formula	symmetry	functional	average DOS within approximately ±0.2 eV of the Fermi level [states/eV per atom]
monoclinic BaZrFe₄P₄	C2/m, no. 12	revTPSS	0.591